Calculated properties

HSE06 on r²SCAN+rVV10 geometries run on 6-cation-layer unsupported (112) slab of anatase TiO2 (space group I41/amd), 1 O removed per 29 Å² of each surface, with 2 Cl added in place of each (remark: not checked against measurements; the k-mesh can miss a band edge) finished: EA (bulk band edge, mean of both faces) = 5.94 eV
rev-vdW-DF2 run on (10-12) vanadium disilicide surface [No. 180], outer planes as cut: Si/Si2/Si/Si at depths of 0.0/0.4/0.9/1.2 Å (remark: not checked against measurements) finished: surface energy (at mid-range chemical potentials) = 2.27 J m⁻², surface energy (Si-poor limit) = 2.37 J m⁻², surface energy (Si-rich limit) = 2.16 J m⁻²
DFT (r2SCAN) run on InAs (F-43m) with C on 1.56% of the As sites (2.8×10²⁰ cm⁻³), periodic array of neutral dopants, at the undoped r2SCAN+rVV10 lattice, no spin-orbit coupling (remark: not checked against measurements) finished: Fermi level position below the valence band maximum of the undoped host at the same hole concentration with a jellium background = 0.115 eV
ωB97X-D3(BJ) run on gaseous RhCp(py)⁻, doublet, rearranged, anion of: (cyclopentadienyl)(pyridine)rhodium finished: Rh–N interatomic distance = 3.621 Å
rev-vdW-DF2//r²SCAN+rVV10 run on β-Si3N4(0001) with surface group densities of 6.0 nm⁻² (OH) and 6.0 nm⁻² (NH), tetrakis(dimethylamido)hafnium adsorbed on a full inhibitor layer of (dimethylamino)trimethylsilane (bound by SiMe3(NMe2) + H* → SiC3H9* + C2H7N; 2.0 per nm²), less one molecule per cell,, surface cell area 1.50 nm² (remark: not checked against measurements; the slab has a lower form) finished: non-dissociative adsorption energy (negative if bound) = -1.09 eV
DFT (r2SCAN) run on amorphous In-Ga-O with In:Ga = 3:1, O atom (bonded to 2 In and 1 Ga; 2.48 Å from the defect) at interstitial H (charge -1; as H on metal; nearest metals Ga at 1.7 Å, In at 1.7 Å, Ga at 2.6 Å, In at 2.9 Å and In at 3.4 Å) (remark: such values missed their lab check; a learned potential made the glass; usually not the lowest form at this charge; includes a lasting rearrangement of the glass) finished: ¹⁷O NMR quadrupolar coupling parameter C_Q = 5.75 MHz, quadrupolar asymmetry parameter ηQ = 0.67
RPBE on rescaled r²SCAN geometries run on Mo [Im-3m], B trapped at a vacancy, vacancies in equilibrium, under 1 bar each of B2H6 and H2, if no compound forms (remark: not checked against measurements; beyond the dilute limit, so only a formal value) finished: log₁₀ ceq (dissolved B atoms per host atom, T = 800 °C) = -1.6
RPBE on r²SCAN geometries run on fluorinated monoclinic HfO2(-111), with 18.3 F per nm², recoil ejection of O from the surface, kick 25° from the outward normal at a random open azimuth to the O atom, which has 3 O-Hf bonds to the surface and lies 1.84 Å below the highest atom, 1.31 nm² cell at 0 K (remark: not checked against measurements) finished: ΔE for removal of neutral O to infinity (all atoms frozen) = 9.03 eV
HISS run on one H atom captured in an O vacancy in a-InGaZnO_x (In:Ga:Zn = 10:1:1), EF = EC, with ½O2 and ½H2 as reference states (remark: a learned potential made the glass; not checked against measurements) finished: site-to-site standard deviation of the formation energy in charge state +1 = 0.33 eV
rev-vdW-DF2 run on reaction Ru(cymene)(chd)* → Ru(cyclo[C(CH(CH3)2)CHCHC(CH2)CHCH])(chd)* + H* on Ru(0001) precovered with 5.7 NH per nm², 1.59 nm² cell, chd: 1,3-cyclohexadiene, cymene: p-cymene finished: TS C···H distance (bond cleavage) = 1.40 Å, abs(ν_imag) at the TS, rigid slab = 779 cm⁻¹, q_ads(TS), net Bader charge = -0.25 e, zero-point vibrational energy correction to the forward reaction barrier = -0.18 eV
DFT (LDA) run on anatase TiO2 with 1 La for Ti and 1 F for O in 8 formula units, lowest arrangement found, stress-free, space group Cm, the ideal anatase cell's axes a ≤ b, single domain at 0 K and fixed strain (remark: the same calculation in r2SCAN+rVV10 missed its lab check; a very soft mode makes the permittivity uncertain along one axis; functionals give different space groups; the cell is polar, so this may be a frozen ferroelectric's response) finished: lowest principal static dielectric constant = 25.1, middle eigenvalue of the static dielectric tensor = 32.6, static relative permittivity εr (maximum principal value) = 80.3
DFT (r2SCAN) run on O on As's site with added H near the interface of Al2O3 on As-terminated In0.5Ga0.5As(001), top interface Al2O3/In0.5Ga0.5As(001) with As termination, no. 1, 4.4 Å on the In0.5Ga0.5As side (remark: one site in one model; one charge is only metastable; its depth differs with its charge; the same calculation in HSE06 missed its lab check) finished: (+2/0) charge transition level above the VBM of In0.5Ga0.5As = -0.04 eV
LAK on r²SCAN geometries run on amorphous In-Ga-O with In:Ga = 1:2, O atom (bonded to 1 In and 2 Ga at 1.81 to 2.07 Å), quenched sample no. 2, free of defects (remark: such values missed their lab check; a learned potential made the glass; the sign means little, as η is near 1) finished: ¹⁷O NMR quadrupolar coupling parameter C_Q = -4.69 MHz
ωB97M-V//r²SCAN+rVV10 run on amorphous SiO2 with 4.1 OH per nm², reaction O-H* + Si2H6 → O-SiH3* + SiH4 (first ligand exchange), 1.45 nm² cell (remark: r2SCAN+rVV10 missed its lab check on barriers; one patch of a glass that a learned potential made) finished: barrier height referenced to the adsorbed state = 1.98 eV, apparent barrier referenced to separated reactants = 1.41 eV, backward barrier from the adsorbed products = 2.94 eV, effective energy barrier including the desorption step (largest climb from any state to any later state) = 1.98 eV
RPBE-D3(0) on r²SCAN+rVV10 geometries run on one He atom on free-standing graphene with a divacancy whose 4 rim atoms are replaced by N (remark: r2SCAN+rVV10 missed its lab check on the few such cases measured; partly strain, at r2SCAN+rVV10's lattice constant) finished: ΔE (free gas → permeation TS) = 1.68 eV, diffusion barrier through the sheet, starting from the physisorption site = 1.72 eV
transition-state theory on ωB97M-V//PBE0-D3(BJ) run on the gas-phase reaction AsH2(NMe2) → AsH3 + MeN=CH2 (remark: not checked against measurements) finished: log10(k∞/s⁻¹) at 200 °C = -24.3, log10(k∞/s⁻¹) at 300 °C = -17.7, log10(k∞/s⁻¹) at 400 °C = -13.1
CCSD(T)//ωB97X-D3(BJ) run on gaseous AlH(NMe2)2, name: bis(dimethylamido)hydridoaluminium (remark: not checked against measurements) finished: adiabatic ionisation energy = 7.80 eV
RPBE//rev-vdW-DF2 run on reaction Ir(cod)(Cp)* → Ir(cod)* + (Cp)* on Ir(111), cod: 1,5-cyclooctadiene (remark: the saddle is mainly another motion than the bond's breaking; the reactant is unbound in this method, so this means little) finished: forward barrier Ea,fwd, referenced to the adsorbed reactant = 1.25 eV
r²SCAN+rVV10 on r²SCAN geometries run on slab of Si0.5Ge0.5(100)-(2×1) with each dimer atom capped by a single H and HF subsequently added at an areal density of 1.6 nm⁻², recoil ejection of GeH2 from the surface, kick along the outward normal to the group GeH2 as a whole, which has 1 Ge-Ge and 1 Ge-Si bonds to the surface and whose Ge lies 1.34 Å below the highest atom, 1.22 nm² cell at 0 K (remark: not checked against measurements) finished: ΔE for removal of neutral GeH2 to infinity (all atoms frozen) = 4.54 eV
harmonic transition-state theory on r²SCAN+rVV10//rev-vdW-DF2 run on elementary step Si3H8* + * → SiH3SiHSiH3* + H* on C54-TiSi2(111) with Si termination (remark: the same calculation in rev-vdW-DF2 missed its lab check on barriers; it probably has a faster way to split) finished: 200 °C forward rate constant, log10(k/s⁻¹) = 12.6, 300 °C forward rate constant, log10(k/s⁻¹) = 12.8, 400 °C forward rate constant, log10(k/s⁻¹) = 12.9, log₁₀(k_−1/s⁻¹), reverse step, per site with θ = 1 for each reacting adsorbate, T = 300 °C = 9.0, log10 γ at 300 °C, γ = reaction probability per gas-surface collision = 0.0
HSE06+rVV10 on r²SCAN+rVV10 geometries run on one Ni atom on a substrate-free GaSe single layer with an isolated Se vacancy in the uppermost Se plane (remark: not checked against measurements) finished: ΔE‡ for passage through the sheet from the most stable site = 2.47 eV
ωB97X-D3(BJ) run on gaseous Ti(NEtMe)3⁺, singlet, rearranged, cation of: tris(ethylmethylamido)titanium finished: minimum Ti-N distance = 1.839 Å
DFT (r2SCAN) run on La-Mg-Ga compound LaMgGa [No. 189], at the r2SCAN equilibrium geometry finished: resistivity–mean free path product for transport along a, constant-λ approximation = 192 ×10⁻¹⁶ Ω m², resistivity–mean free path product for transport along c, constant-λ approximation = 89.1 ×10⁻¹⁶ Ω m², product of bulk resistivity and electron mean free path ρ0λ (constant λ, conductivity averaged over directions) = 138 ×10⁻¹⁶ Ω m²
r²SCAN-D4//ωB97X-D3(BJ) run on gas-phase electron-impact dissociative ionization FeOBr2 + e⁻ → O⁺ + FeBr2 + 2e⁻ (remark: not checked against measurements; the double hybrid and the other functionals disagree) finished: thermochemical threshold at 0 K = 17.04 eV
rev-vdW-DF2//r²SCAN+rVV10 run on amorphous Ta2O5 with 4.7 OH per nm², full inhibitor layer of ethanol (bound by EtOH + OH* → C2H5O* + H2O), 1.27 nm² cell, 4.7 molecules per nm² (remark: r2SCAN+rVV10 missed its lab check on layers' densities and losses; one patch of a glass that a learned potential made; the slab has a lower form) finished: average ΔE of reaction per molecule = -0.23 eV, reaction energy for returning the most weakly bound molecule to the layer = 0.09 eV
hybrid DFT (HSE06) run on Ir_W point defect in suspended monolayer 2H-WSe2 (remark: such values missed their lab check) finished: E(2+/+) - E_VBM = -0.32 eV, E_CBM - E(2+/+) = 2.40 eV, (+2/+1) charge transition level relative to the vacuum level = -5.80 eV, E(+/0) - E_VBM = 0.77 eV, E_CBM - E(+/0) = 1.30 eV, (+1/0) charge transition level relative to the vacuum level = -4.70 eV
RPBE run on a 6-atom Al cluster on bare TiN(111), ending in Ti, lowest form found, unreacted with the surface (remark: the same calculation in r2SCAN+rVV10 missed its lab check; a larger cell may hold a lower, longer shape; the slab's magnetism may be an artefact) finished: formation energy per metal atom (reference: bulk metal) = -0.65 eV, average binding energy per atom of the supported cluster, free-atom reference (positive = bound) = 3.81 eV, fragmentation energy into adsorbed clusters of 4 and 2 atoms = 1.54 eV, fragmentation energy into adsorbed clusters of 3 and 3 atoms = 1.16 eV
r²SCAN + T-matrix run on zincblende gallium monoarsenide [No. 216], substitutional strontium impurity at the gallium site (Sr_{Ga}), charge state -1, Sr relaxed off-center (remark: not checked against measurements; the defect's scattering is probably a little low; a weak resonance can come from the cell's size; rough, as an atom is too loosely held to be harmonic) finished: frequency of resonant phonon scattering = 1.0 THz
transition-state theory on RPBE//r²SCAN+rVV10 run on H-terminated Si(100)-(2×1) (one H per dimer atom), etch step (*Si)2(*SiH)Si(NH2) + HF(g) → (*Si)2SiF(NH2) + *SiH2 (HF breaking the Si-Si dimer bond), cell area 1.18 nm² (remark: r2SCAN+rVV10 missed its lab check on barriers) finished: log10 of the elementary-step rate per free surface site in s⁻¹ from the gas at p = 1 Torr and T = 25 °C = -19.4, log10 of the elementary-step rate per free surface site in s⁻¹ from the gas at p = 1 Torr and T = 250 °C = -9.8, log10 of the elementary-step rate per free surface site in s⁻¹ from the gas at p = 1 Torr and T = 600 °C = -4.6, log10 of the elementary-step rate constant in s⁻¹ from the adsorbed state at T = 25 °C = -12.6, log10 of the elementary-step rate constant in s⁻¹ from the adsorbed state at T = 250 °C = -1.5
hybrid DFT (HSE06) run on Al2O3 on the In-terminated InAs(001) surface, O atom (bonded to 3 Al at 1.76 to 2.08 Å; 5.2 Å into the amorphous Al2O3 from the interface) in a stack (remark: one small model of the interface) finished: IAO partial charge on O in the ground state = -0.89 e
B2GP-PLYP-D3(BJ)//ωB97X-D3(BJ) run on gaseous Ta(O)H2, name: dihydridooxotantalum (remark: not checked against measurements) finished: vertical ionization energy = 8.40 eV, adiabatic ionisation energy = 8.05 eV, EA_vert = 0.91 eV
DFT (r2SCAN) run on amorphous Ga-Zn-O with Ga:Zn = 5:1, O atom (bonded to 3 Ga; to 3 Ga and 1 Zn without the defect; 2.51 Å from the defect) at an O vacancy holding one H (charge -1; as H on metal; the missing O was bonded to 3 Ga; nearest metals Ga at 1.3 Å, Ga at 2.0 Å, Ga at 2.4 Å, Ga at 3.0 Å and Ga at 3.5 Å) (remark: not checked against measurements; a learned potential made the glass; metals trap two of the electrons, and in HSE06 such forms are almost never as stable as charge +1; without the cell's charged background, about 0.2 eV higher per unit of positive charge; with the core hole its sign may differ) finished: initial-state contribution to the O 1s binding energy shift from the average over O atoms in the defect-free film = -0.21 eV, initial-state ΔBE(O 1s) vs. the same atom without the defect = -0.50 eV